DFT results

Crystal  Functional  Remark  ΔE<sub>rxn</sub> (species adsorbed separately) [eV]
the reaction cyclo[CH(O)CHCHCHCH]* → (Cp)* + O* on Rh(100)  r²SCAN+rVV10//rev-vdW-DF2  not checked against measurements  -0.86